Computed values

We ran r2SCAN ΔSCF on r2SCAN+rVV10 geometries on a W atom (in F5W; bonded to 5 F, and to O of the surface) of the adsorbed product of the step O-H* + WF6 → O-WF5* + HF on hydroxyl-covered β-Ga$_2$O$_3$(010) slab with 5.8 terminal and 5.8 bridging OH per nm² of surface (surface coverage 0.73 nm⁻²) (remark: not checked against measurements; the product may have lower forms; less sure for a transition metal in a compound) and found that its W 4f7/2 XPS shift due to initial-state effects, relative to W with 6 bonded F neighbors in WF$_6$ vapor is -1.66 eV.